* Hf1 N8 Si5 (space group Pm, #6): GFN1-xTB (tight binding) lowest optical phonon frequency at Γ (imaginary shown as negative) 51.49 cm^-1
* zinc selenate (space group F4̄3m, #216): SevenNet-0 (machine-learned potential) lowest optical phonon frequency at Γ (imaginary shown as negative) -218.6 cm^-1
* Li2AgAl (space group F-43m): r²SCAN lowest optical phonon frequency at Γ (imaginary shown as negative) 177.0 cm^-1
* Al3 As1 Sb2 (space group P3m1, #156): PET-MAD-S 1.6+D3(BJ) (machine-learned potential) lowest optical phonon frequency at Γ (imaginary shown as negative) 47.00 cm^-1
* wurtzite magnesium oxide, (101̄0) plane strained biaxially by -1%: rigid-ion Morse (force field) lowest optical phonon frequency at Γ (imaginary shown as negative) 160.5 cm^-1
* Bi2 Mn1 Te4, isolated sheet: GGA-PBEsol lowest optical phonon frequency at Γ (imaginary shown as negative) 26.33 cm^-1
* zirconium dioxide (space group Fm3̄m, #225), at the lattice parameters of CeO₂: MACE-MPA-0 (machine-learned potential) lowest optical phonon frequency at Γ (imaginary shown as negative) -154.3 cm^-1
* zirconium nitride (space group P6₃/mmc, #194), -0.5% strain applied along the [0001] axis: r²SCAN lowest optical phonon frequency at Γ (imaginary shown as negative) 176.8 cm^-1
* Se1 Te1 Zn2 (space group P3m1, #156): GGA-PBEsol lowest optical phonon frequency at Γ (imaginary shown as negative) 41.64 cm^-1
* InGa5As2N8 (space group P-42m): GFN1-xTB (tight binding) lowest optical phonon frequency at Γ (imaginary shown as negative) -345.7 cm^-1
* B20 cobalt monosilicide: GFN1-xTB (tight binding) lowest optical phonon frequency at Γ (imaginary shown as negative) 165.0 cm^-1
* wurtzite SiGe (space group P6₃mc, #186), [11̄00] axis strained by -2.25%, remaining dimensions unchanged: GGA-PBEsol lowest optical phonon frequency at Γ (imaginary shown as negative) 66.45 cm^-1
* Cu2 O1 S1 (space group R3̄m, #166): PET-OMat-S (machine-learned potential) lowest optical phonon frequency at Γ (imaginary shown as negative) -155.8 cm^-1
* Re2CoSi (space group F-43m): GGA-PBE lowest optical phonon frequency at Γ (imaginary shown as negative) 160.8 cm^-1
* I2 K1 O8 Rb1 (space group R3̄m, #166): MACE-MPA-0 (machine-learned potential) lowest optical phonon frequency at Γ (imaginary shown as negative) -49.94 cm^-1
* Hf1 O8 Pb1 Si2 (space group I4̄m2, #119): MACE-MPA-0 (machine-learned potential) lowest optical phonon frequency at Γ (imaginary shown as negative) 117.6 cm^-1